DFT results

[ωB97M-V/SMD//B3LYP-D4] aqueous-phase scission of the silicon–oxygen bond in Si(OH)2F-OSiH3 (a molecular model for SiO2) by the F⁻ ion, 1 M etchant, 4 more waters treated explicitly, associative channel (remark: this method missed its lab check): electronic energy change on forming the reactant complex from the isolated reactants = -64.9 kJ/mol, electronic energy ΔE of the first TS (formation of the silicon-fluorine bond) with the isolated reactants as zero = -56.5 kJ/mol, electronic energy of the intermediate (IM, adduct) relative to the separated-reactant asymptote = -84.4 kJ/mol, electronic energy of TS2 (Si-O bond cleavage) relative to the separated reactants = -14.4 kJ/mol, product complex (PC) electronic energy relative to infinitely separated reactants = -46.5 kJ/mol
[ωB97M-V/SMD//B3LYP-D4] ZrF3-NH2 + H2O reaction (aq, Zr–N cleavage, cluster model of oxidized Zr nitride surface), microsolvated by 3 additional waters, hydrolysis in pure water (remark: this method missed its lab check; includes the metal's uptake of water; the metal may hold too few waters): electronic energy change on forming the reactant complex from the isolated reactants = -199.8 kJ/mol, transition-state electronic energy for Zr–N bond cleavage relative to separated reactants = -162.2 kJ/mol, product complex (PC) electronic energy relative to infinitely separated reactants = -203.1 kJ/mol
[ωB97M-V/SMD//B3LYP-D4] Sn–N bond cleavage in SnF3-NHSn(OH)3 (a cluster model of an oxidized tin nitride surface) by OH⁻ in aqueous solution, hydrolysis reaction, 3 additional explicit waters, etchant concentration 1 mol/L (remark: this method missed its lab check; includes the metal's uptake of water; the metal may hold too few waters; forms with a further bridge, which can be much lower, were left out): electronic energy change on forming the reactant complex from the isolated reactants = -349.0 kJ/mol, product complex (PC) electronic energy relative to infinitely separated reactants = -339.9 kJ/mol
[ωB97M-V/SMD//B3LYP-D4] the aqueous cleavage of the Ge-H bond of GeH(SiH3)2-H (a cluster model of SiGe) by water (helped by NH3), 3 further explicit waters, etchant at 1 mol/L, direct path with no adduct (remark: this method missed its lab check): electronic energy change on forming the reactant complex from the isolated reactants = -23.1 kJ/mol, electronic energy of the transition state relative to the separated reactants (Ge-O forms, Ge-H breaks and H transfer) = 104.7 kJ/mol, product complex (PC) electronic energy relative to infinitely separated reactants = 2.2 kJ/mol
[ωB97M-V/SMD//B3LYP-D4] reaction Si(OSiH3)(OH)F-OSiH3 + HO2⁻ (aq, Si-O cleavage, anion O-O bond kept, SiO2 cluster model), 1 M etchant, 3 more waters treated explicitly, associative channel (remark: this method missed its lab check): electronic energy change on forming the reactant complex from the isolated reactants = -88.8 kJ/mol, electronic energy ΔE of the first TS (formation of the silicon-oxygen bond) with the isolated reactants as zero = -65.8 kJ/mol, electronic energy of the intermediate (IM, adduct) relative to the separated-reactant asymptote = -96.4 kJ/mol, electronic energy of TS2 (Si-O bond cleavage) relative to the separated reactants = -28.1 kJ/mol, product complex (PC) electronic energy relative to infinitely separated reactants = -65.5 kJ/mol
[ωB97M-V/SMD//B3LYP-D4] NH2O⁻-induced rupture of the Ge–H bond of GeH3-H in aqueous media, 3 extra explicit H2O, [etchant] = 1 M, direct route, no adduct (remark: this method missed its lab check): electronic energy change on forming the reactant complex from the isolated reactants = -16.6 kJ/mol, electronic energy of the intermediate (bond cleaved, new group on the center) relative to the separated reactants = 63.8 kJ/mol, electronic energy change from the isolated reactants to transition state 2 (hydrogen transfer) = 88.0 kJ/mol, product complex (PC) electronic energy relative to infinitely separated reactants = -11.7 kJ/mol
[ωB97M-V/SMD//B3LYP-D4] the aqueous oxidation of the Si-Si bond of Si(OH)3-SiH(SiH3)2 (a cluster model of silicon) by peracetic acid, 3 further explicit waters, etchant at 1 mol/L, multistep oxidation (remark: this method missed its lab check): electronic energy change on forming the reactant complex from the isolated reactants = -54.0 kJ/mol, electronic energy of the first transition state (Si–O bond formation with hydrogen transfer) with respect to the isolated reactants = 3.7 kJ/mol, electronic energy change from the separated reactants to the first intermediate (adduct) = -13.5 kJ/mol, electronic energy change from the isolated reactants to transition state 2 (hydrogen transfer) = -12.7 kJ/mol, ΔE_el(separated reactants → adduct IM2) = -22.9 kJ/mol, electronic energy of the third transition state relative to the separated reactants (Si-O forms, Si-Si breaks, O-O breaks and H transfer) = 2.3 kJ/mol
[ωB97M-V/SMD//B3LYP-D4] Si–O scission (cluster: Si(CH3)(OH)2-OSiH3, model for: low-k OSG, etchant: aq. HF2⁻), cluster-continuum, 1 added explicit waters, etchant at 1 M, addition–elimination via an adduct (remark: this method missed its lab check; with so few waters the separated reactants lie too high, so the etchant seems too reactive): electronic energy change on forming the reactant complex from the isolated reactants = -47.0 kJ/mol, electronic energy ΔE of the first TS (formation of the silicon-fluorine bond) with the isolated reactants as zero = -5.9 kJ/mol, electronic energy of the intermediate (IM, adduct) relative to the separated-reactant asymptote = -24.0 kJ/mol, electronic energy ΔE_el of the second TS (H transfer with rupture of the Si–O bond) referenced to the infinitely separated reactants = -15.8 kJ/mol, product complex (PC) electronic energy relative to infinitely separated reactants = -56.4 kJ/mol
[ωB97M-V/SMD//B3LYP-D4] aqueous-phase scission of the molybdenum–oxygen bond in MoO2(OH)-OMoO2OH (a molecular model for MoO3) by the F⁻ ion, with 4 extra explicit water molecules and 1 M etchant, route where the new group first attaches to the metal (remark: this method missed its lab check; includes the metal's uptake of water; the metal may hold too few waters; forms with a further bridge, which can be much lower, were left out): electronic energy change on forming the reactant complex from the isolated reactants = -112.6 kJ/mol, electronic energy of the first transition state (Mo–F bond formation with hydrogen transfer) with respect to the isolated reactants = -90.3 kJ/mol, electronic energy of the intermediate (bond intact, new non-water ligand on the metal) relative to separated reactants = -139.6 kJ/mol, electronic energy ΔE_el of the second TS (H transfer with rupture of the Mo–O bond) referenced to the infinitely separated reactants = -83.1 kJ/mol, product complex (PC) electronic energy relative to infinitely separated reactants = -108.0 kJ/mol
[ωB97M-V/SMD//B3LYP-D4] rupture of the Si-C bond between SiF3 and CH=CH2 by OH⁻ in water (a cluster model of low-k, pristine or post-plasma), 1 M etchant, 3 more waters treated explicitly, associative channel (remark: this method missed its lab check): electronic energy change on forming the reactant complex from the isolated reactants = -18.7 kJ/mol, electronic energy change from the separated reactants to the first intermediate (adduct) = -138.1 kJ/mol, electronic energy of TS2 (Si–O bond formation) relative to separated reactants = -94.3 kJ/mol, ΔE_el(separated reactants → adduct IM2) = -100.7 kJ/mol, relative electronic energy of TS3 (Si–C scission with H transfer, separated reactants = 0) = -2.5 kJ/mol, product complex (PC) electronic energy relative to infinitely separated reactants = -231.2 kJ/mol
[ωB97M-V/SMD//B3LYP-D4] OH⁻-mediated Mo–O bond scission in the MoO3 model cluster MoO2(OH)-OMoO2OH in water, etchant at 1 mol/L, no additional explicit waters, hydrolysis path (remark: this method missed its lab check; includes the metal's uptake of water; the metal may hold too few waters; with so few waters the separated reactants lie too high, so the etchant seems too reactive; forms with a further bridge, which can be much lower, were left out): electronic energy change on forming the reactant complex from the isolated reactants = -185.8 kJ/mol, transition-state electronic energy for Mo–O bond cleavage relative to separated reactants = -164.1 kJ/mol, product complex (PC) electronic energy relative to infinitely separated reactants = -167.5 kJ/mol
[ωB97M-V/SMD//B3LYP-D4] aqueous-phase acidic hydrolysis of the silicon–nitrogen bond by H3O⁺ in silicon nitride modeled as the Si(NH2)3-NH2 cluster, 1 M etchant, 4 more waters treated explicitly, associative channel (remark: this method missed its lab check): electronic energy change on forming the reactant complex from the isolated reactants = -92.7 kJ/mol, electronic energy ΔE of the first TS (formation of the silicon-oxygen bond) with the isolated reactants as zero = -79.6 kJ/mol, electronic energy change from the isolated reactants to transition state 2 (hydrogen transfer) = -93.4 kJ/mol, ΔE_el(separated reactants → adduct IM2) = -93.5 kJ/mol, electronic energy change from the separate reactants to transition state 3 (2 hydrogen transfers) = -87.4 kJ/mol, ΔE(IM3, adduct) relative to separated reactants = -172.3 kJ/mol
[ωB97M-V/SMD//B3LYP-D4] aqueous cleavage of the B-O bond of B(OH)2-OPO(OH)2 (a cluster model of borophosphosilicate glass) by H3PO4, 1 M etchant, 3 more waters treated explicitly, associative channel (remark: this method missed its lab check): electronic energy change on forming the reactant complex from the isolated reactants = -63.1 kJ/mol, electronic energy change from the isolated reactants to the first TS (boron–oxygen bond formation and 2 hydrogen transfers) = -49.0 kJ/mol, electronic energy change from the separated reactants to the first intermediate (adduct) = -78.6 kJ/mol, electronic energy change from the isolated reactants to transition state 2 (hydrogen transfer) = -62.1 kJ/mol, ΔE_el(separated reactants → adduct IM2) = -71.4 kJ/mol, relative electronic energy of TS3 (B–O scission with H transfer, separated reactants = 0) = -58.2 kJ/mol
[ωB97M-V/SMD//B3LYP-D4] cleavage of the Hf-O bond in Hf(OSiH3)2(OH)-OSiH3 (a model cluster for Hf silicate) by aqueous HF, with 3 extra explicit water molecules and 1 M etchant, route where the new group first attaches to the metal (remark: this method missed its lab check; includes the metal's uptake of water; the metal may hold too few waters; forms with a further bridge, which can be much lower, were left out): electronic energy change on forming the reactant complex from the isolated reactants = -133.9 kJ/mol, electronic energy ΔE of the first TS (formation of the hafnium-fluorine bond) with the isolated reactants as zero = -99.3 kJ/mol, electronic energy of the first intermediate (bond intact, new non-water ligand on the metal) relative to the separated reactants = -163.6 kJ/mol, electronic energy of the transition state involving 3 hydrogen transfers (TS2) referenced to the infinitely separated reactants = -115.0 kJ/mol, electronic energy of the second reaction intermediate referenced to the free reactants (before bond cleavage, metal bearing a new non-water ligand) = -134.6 kJ/mol, relative electronic energy of TS3 (Hf-O scission, separated reactants set to zero) = -107.3 kJ/mol
[ωB97M-V/SMD//B3LYP-D4] Si–N bond cleavage by aqueous OH⁻ in the silicon nitride cluster model SiF3-N(SiH3)2, 1 M etchant, 6 more waters treated explicitly, associative channel (remark: this method missed its lab check): electronic energy change on forming the reactant complex from the isolated reactants = -31.2 kJ/mol, electronic energy change from the separated reactants to the first intermediate (adduct) = -158.9 kJ/mol, electronic energy of TS2 (Si–O bond formation) relative to separated reactants = -114.6 kJ/mol, ΔE_el(separated reactants → adduct IM2) = -120.4 kJ/mol, electronic energy change from the separate reactants to transition state 3 (3 hydrogen transfers) = -76.9 kJ/mol, ΔE(IM3, adduct) relative to separated reactants = -147.8 kJ/mol
[ωB97M-V/SMD//B3LYP-D4] the aqueous oxidation of the Si-Ge bond of SiH2(OH)-GeH3 (a cluster model of SiGe) by H2O2 with F⁻, 3 further explicit waters, etchant at 1 mol/L, its parts already together, multistep oxidation (remark: this method missed its lab check): electronic energy change on forming the reactant complex from the isolated reactants = -45.5 kJ/mol, electronic energy of the first transition state (Si–O bond formation with hydrogen transfer) with respect to the isolated reactants = 2.2 kJ/mol, electronic energy change from the separated reactants to the first intermediate (adduct) = -4.5 kJ/mol, electronic energy of the transition state involving 2 hydrogen transfers (TS2) referenced to the infinitely separated reactants = 14.4 kJ/mol, ΔE_el(separated reactants → adduct IM2) = -9.4 kJ/mol, electronic energy of the third transition state relative to the separated reactants (Ge-O forms, Si-Ge breaks, O-O breaks and H transfer) = 23.7 kJ/mol
[ωB97M-V/SMD//B3LYP-D4] aqueous acid hydrolysis with H3O⁺ of the Hf–O bond of Hf(OSiH3)2(OH)–OSiH3 (cluster model of Hf silicate), hydrolysis reaction, 3 additional explicit waters, etchant concentration 1 mol/L (remark: this method missed its lab check; includes the metal's uptake of water; the metal may hold too few waters; forms with a further bridge, which can be much lower, were left out): electronic energy change on forming the reactant complex from the isolated reactants = -150.7 kJ/mol, transition-state electronic energy for Hf–O bond cleavage relative to separated reactants = -95.8 kJ/mol, product complex (PC) electronic energy relative to infinitely separated reactants = -115.7 kJ/mol
[ωB97M-V/SMD//B3LYP-D4] oxidation of Si(OSiH3)3-H at its Si-H bond by H2SO5 in aqueous solution (Si native oxide cluster model), stepwise oxidation mechanism, with 3 additional explicit waters, etchant as a preformed complex at 1 M (remark: this method missed its lab check): electronic energy change on forming the reactant complex from the isolated reactants = -30.5 kJ/mol, electronic energy of the intermediate (IM, adduct) relative to the separated-reactant asymptote = 21.8 kJ/mol, electronic energy of the second transition state relative to the separated reactants (H-O forms, Si-H breaks, O-O breaks and 2 H transfers) = 62.6 kJ/mol, product complex (PC) electronic energy relative to infinitely separated reactants = -503.5 kJ/mol
[ωB97M-V/SMD//B3LYP-D4] SiH2(OH)-H + CH3CO3H reaction (Si–H oxidation, aqueous), 3 additional explicit water molecules, 1 M etchant, stepwise oxidation (remark: this method missed its lab check): electronic energy change on forming the reactant complex from the isolated reactants = -30.1 kJ/mol, electronic energy change from the isolated reactants to the first TS (silicon–oxygen bond formation and 2 hydrogen transfers) = 19.3 kJ/mol, electronic energy change from the separated reactants to the first intermediate (adduct) = 11.9 kJ/mol, electronic energy of the transition state involving 2 hydrogen transfers (TS2) referenced to the infinitely separated reactants = 12.6 kJ/mol, ΔE_el(separated reactants → adduct IM2) = -19.7 kJ/mol, electronic energy of the third transition state relative to the separated reactants (H-O forms, Si-H breaks, O-O breaks and 3 H transfers) = 50.4 kJ/mol
[ωB97M-V/SMD//B3LYP-D4] Si–N bond cleavage by aqueous OH⁻ in the silicon nitride cluster model SiF3-NHSiH3, no further explicit solvent waters, etchant at 1 M, associative pathway (remark: this method missed its lab check; with so few waters the separated reactants lie too high, so the etchant seems too reactive): electronic energy change on forming the reactant complex from the isolated reactants = -75.9 kJ/mol, electronic energy of the first transition state (Si–O bond formation with hydrogen transfer) with respect to the isolated reactants = -23.3 kJ/mol, electronic energy of the intermediate (IM, adduct) relative to the separated-reactant asymptote = -178.3 kJ/mol, electronic energy ΔE_el of the second TS (H transfer with rupture of the Si–N bond) referenced to the infinitely separated reactants = -47.3 kJ/mol, product complex (PC) electronic energy relative to infinitely separated reactants = -138.9 kJ/mol
[ωB97M-V/SMD//B3LYP-D4] aqueous reaction of H3PO4 with Ti(OH)3-NH2 (a model cluster for the oxidised surface of titanium nitride) that breaks the Ti–N bond, with 3 extra explicit water molecules and 1 M etchant, route where the new group first attaches to the metal (remark: this method missed its lab check; includes the metal's uptake of water; the metal may hold too few waters): electronic energy change on forming the reactant complex from the isolated reactants = -105.1 kJ/mol, electronic energy of the intermediate (bond intact, new non-water ligand on the metal) relative to separated reactants = -124.7 kJ/mol, electronic energy ΔE_el of the second TS (H transfer with rupture of the Ti–N bond) referenced to the infinitely separated reactants = -77.5 kJ/mol, product complex (PC) electronic energy relative to infinitely separated reactants = -135.6 kJ/mol
[ωB97M-V/SMD//B3LYP-D4] the aqueous cleavage of the Si-C bond of Si(OH)3-CH3 (a cluster model of a low-k organosilicate) by HF2⁻, 6 further explicit waters, etchant at 1 mol/L, associative path (remark: this method missed its lab check): electronic energy change on forming the reactant complex from the isolated reactants = -44.8 kJ/mol, electronic energy ΔE of the first TS (formation of the silicon-fluorine bond) with the isolated reactants as zero = 11.4 kJ/mol, electronic energy of the intermediate (IM, adduct) relative to the separated-reactant asymptote = -12.1 kJ/mol, electronic energy ΔE_el of the second TS (H transfer with rupture of the Si–C bond) referenced to the infinitely separated reactants = 91.2 kJ/mol, product complex (PC) electronic energy relative to infinitely separated reactants = -141.1 kJ/mol
[ωB97M-V/SMD//B3LYP-D4] cleavage of the Ge–Si bond by HF in water for the GeH2F-SiH3 cluster model of SiGe, 3 extra explicit H2O, [etchant] = 1 M, direct route, no adduct (remark: this method missed its lab check): electronic energy change on forming the reactant complex from the isolated reactants = -26.1 kJ/mol, electronic energy of the transition state with respect to the isolated reactants, Ge-F bond forming while Ge-Si breaks with transfer of 3 H = 120.2 kJ/mol, product complex (PC) electronic energy relative to infinitely separated reactants = -53.9 kJ/mol
[ωB97M-V/SMD//B3LYP-D4] Sn–O bond breaking in Sn(OH)3–OGa(OH)2(H2O) by HF2⁻ (aq), a cluster model of oxides of In, Ga, Zn or Sn such as IGZO or ITO, with 3 extra explicit water molecules and 1 M etchant, route where the new group first attaches to the metal (remark: this method missed its lab check; includes the metal's uptake of water; the metal may hold too few waters; forms with a further bridge, which can be much lower, were left out): electronic energy change on forming the reactant complex from the isolated reactants = -151.2 kJ/mol, electronic energy of the first transition state (Sn–F bond formation with hydrogen transfer) with respect to the isolated reactants = -118.4 kJ/mol
[ωB97M-V/SMD//B3LYP-D4] aqueous cleavage of the Si-O bond of SiF-O at a bridgehead of the cage Si(OSiH2O)3SiH (a cluster model of SiO2) by H3PO4, 1 M etchant, 3 more waters treated explicitly, associative channel (remark: this method missed its lab check): electronic energy change on forming the reactant complex from the isolated reactants = -32.9 kJ/mol, electronic energy ΔE of the first TS (formation of the silicon-oxygen bond) with the isolated reactants as zero = -10.8 kJ/mol, electronic energy of the intermediate (IM, adduct) relative to the separated-reactant asymptote = -21.7 kJ/mol, electronic energy ΔE_el of the second TS (H transfer with rupture of the Si–O bond) referenced to the infinitely separated reactants = -9.2 kJ/mol, product complex (PC) electronic energy relative to infinitely separated reactants = -44.8 kJ/mol
[ωB97M-V/SMD//B3LYP-D4] the aqueous cleavage of the Si-N bond of Si(OH)F2-NHSiH3 (a cluster model of silicon nitride) by F⁻ with NH4⁺, 3 further explicit waters, etchant at 1 mol/L, its parts already together, associative path (remark: this method missed its lab check): electronic energy change on forming the reactant complex from the isolated reactants = -46.6 kJ/mol, electronic energy ΔE of the first TS (formation of the silicon-fluorine bond) with the isolated reactants as zero = -45.8 kJ/mol, electronic energy change from the separated reactants to the first intermediate (adduct) = -87.5 kJ/mol, electronic energy of the transition state involving 2 hydrogen transfers (TS2) referenced to the infinitely separated reactants = -26.3 kJ/mol, ΔE_el(separated reactants → adduct IM2) = -51.3 kJ/mol, electronic energy of the third saddle point (H transfer) relative to the separated-reactant limit = -44.9 kJ/mol
[ωB97M-V/SMD//B3LYP-D4] silicon-germanium bond oxidation by an aqueous etchant of H2O2 plus HF in the Si(GeH3)2(OH)-GeH3 cluster used to model SiGe, stepwise oxidation mechanism, with 3 additional explicit waters, etchant as a preformed complex at 1 M (remark: this method missed its lab check): electronic energy change on forming the reactant complex from the isolated reactants = -34.7 kJ/mol, electronic energy change from the isolated reactants to the first TS (silicon–oxygen bond formation and 2 hydrogen transfers) = 40.7 kJ/mol, electronic energy of the intermediate (IM, adduct) relative to the separated-reactant asymptote = -6.0 kJ/mol, product complex (PC) electronic energy relative to infinitely separated reactants = -494.0 kJ/mol
[ωB97M-V/SMD//B3LYP-D4] Si–N bond scission in aqueous Si(OH)3-N(CH3)SiH3, a molecular model of SiCN, by H2O with the aid of H3PO4, 1 M etchant, 3 more waters treated explicitly, associative channel (remark: this method missed its lab check): electronic energy change on forming the reactant complex from the isolated reactants = -55.0 kJ/mol, electronic energy ΔE of the first TS (formation of the silicon-oxygen bond) with the isolated reactants as zero = -44.8 kJ/mol, electronic energy change from the separated reactants to the first intermediate (adduct) = -65.2 kJ/mol, electronic energy change from the isolated reactants to transition state 2 (hydrogen transfer) = -63.0 kJ/mol, ΔE_el(separated reactants → adduct IM2) = -64.1 kJ/mol, relative electronic energy of TS3 (Si-N scission, separated reactants set to zero) = -57.8 kJ/mol
[ωB97M-V/SMD//B3LYP-D4] aqueous cleavage of the Si-H bond of SiH2(CH3)-H (a cluster model of hydrogen-rich SiC or SiCO) by water, +3 explicit H2O, pure H2O, direct, no adduct (remark: this method missed its lab check): electronic energy change on forming the reactant complex from the isolated reactants = -13.2 kJ/mol, electronic energy of the transition state with respect to the isolated reactants, Si-O bond forming while Si-H breaks with transfer of 4 H = 104.7 kJ/mol, product complex (PC) electronic energy relative to infinitely separated reactants = -63.1 kJ/mol
[ωB97M-V/SMD//B3LYP-D4] aqueous reaction of water with the SiO2 model cluster Si(OH)2F-OSi(OH)3 that breaks the Si–O bond, 6 additional explicit water molecules, pure water, associative mechanism (remark: this method missed its lab check): electronic energy change on forming the reactant complex from the isolated reactants = -75.3 kJ/mol, electronic energy ΔE of the first TS (formation of the silicon-oxygen bond) with the isolated reactants as zero = -46.7 kJ/mol, electronic energy change from the separated reactants to the first intermediate (adduct) = -59.7 kJ/mol, electronic energy change from the isolated reactants to transition state 2 (hydrogen transfer) = -33.7 kJ/mol, ΔE_el(separated reactants → adduct IM2) = -49.9 kJ/mol, electronic energy of the third saddle point (H transfer) relative to the separated-reactant limit = -32.4 kJ/mol
[ωB97M-V/SMD//B3LYP-D4] germanium Ge-Ge bond oxidation (aqueous, oxidizer H2O2, cluster model Ge(OH)F2-GeH3), 3 additional explicit water molecules, 1 M etchant, stepwise oxidation (remark: this method missed its lab check): electronic energy change on forming the reactant complex from the isolated reactants = -34.0 kJ/mol, electronic energy of the first transition state relative to the separated reactants (Ge-O forms, Ge-Ge breaks and 2 H transfers) = 23.5 kJ/mol, electronic energy of the first intermediate relative to the separated reactants (with the bond broken and nothing in its place) = -29.0 kJ/mol, electronic energy change from the isolated reactants to transition state 2 (hydrogen transfer) = -29.9 kJ/mol, electronic energy of the second intermediate relative to the separated reactants (with the bond broken and nothing in its place) = -34.4 kJ/mol, electronic energy of the third transition state relative to the separated reactants (Ge-O forms, O-O breaks and 3 H transfers) = 70.2 kJ/mol
[ωB97M-V/SMD//B3LYP-D4] aqueous cleavage of the Si-N bond of Si(OPO(OH)2)(OH)2-NHSiH3 (a cluster model of nitride in phosphoric acid) by HO2⁻ (keeping its O-O bond), 1 M etchant, 3 more waters treated explicitly, associative channel (remark: this method missed its lab check): electronic energy change on forming the reactant complex from the isolated reactants = -161.8 kJ/mol, electronic energy change from the isolated reactants to the first TS (silicon–oxygen bond formation and 2 hydrogen transfers) = -111.8 kJ/mol, electronic energy of the intermediate (IM, adduct) relative to the separated-reactant asymptote = -158.3 kJ/mol, electronic energy of TS2 (Si-N bond cleavage) relative to the separated reactants = -137.5 kJ/mol, product complex (PC) electronic energy relative to infinitely separated reactants = -170.0 kJ/mol